Crystal, Space group, Case, Functional, Remark, Result
RhIr4Mo5(110), P4/mmm, thickness t = 5.8 Å, DFT (PBEsol), -, DOS near EF (about ±0.2 eV) 1.134 states/eV per atom
double perovskite TaAlSr2O6, Fm-3m, "silver substitutional on tantalum (AgTa), 1 out of 4", r²SCAN+D3(BJ), -, calculated width of the largest electronic gap close to EF 3.134 eV; calculated gap between the highest occupied and lowest unoccupied levels 0.936 eV
In3Ga2P3Sb2, Cm, "(010) surface, 6.3 Å film", HSE06 hybrid DFT, -, calculated minimum direct band gap 1.269 eV
Al4ZnO7, C2/c, "neutral oxygen monovacancy (VO) (site 1 of 4), 48 atoms per supercell, pure elements as reference", HSE06 hybrid DFT, -, defect formation enthalpy ΔHf 6.5 eV
Sn2PdPt3La2, P3m1, "neutral palladium monovacancy (VPd), 32 atoms per supercell, pure elements as reference", DFT (PBEsol), -, defect formation enthalpy ΔHf 1.0 eV
IrBaP, P213, "neutral barium monovacancy (VBa), 48 atoms per supercell, pure elements as reference", HSE06 hybrid DFT, doubtful: it includes the strain energy of another functional's geometry, defect formation enthalpy ΔHf 3.7 eV
PtRh2LaB, P4/mmm, "neutral interstitial nitrogen atom (N_i), 30 atoms per supercell, pure elements as reference", HSE06 hybrid DFT, doubtful: it includes the strain energy of another functional's geometry, defect formation enthalpy ΔHf 1.5 eV
Al5Cu2Ni3(100), Cmmm, thickness t = 8.1 Å, DFT (PBEsol), -, γ_surf 1.6 J/m²
AsNbO4, P-1, "neutral antisite niobium on the arsenic sublattice (NbAs), simulation box of 36 atoms", DD-r²SCANH, -, calculated width of the largest electronic gap close to EF 2.217 eV; calculated gap between the highest occupied and lowest unoccupied levels 1.373 eV; net μ_spin per cell 2 μB; max. atomic spin moment ms 0.673 μB
MgLiFrTe2(100), I-4m2, thickness t = 13.9 Å, DFT (PBEsol), -, electron affinity χ 2.9 eV
Co2RhSc3Ge3(010), Amm2, thickness t = 5.5 Å, DFT (PBEsol), -, calculated energy band gap 0.0 eV
GaB2P3, Cm, "neutral boron monovacancy (VB) (site 4 of 4), 24 atoms per supercell, pure elements as reference", DFT-LDA, doubtful: it includes the strain energy of another functional's geometry, defect formation enthalpy ΔHf 2.1 eV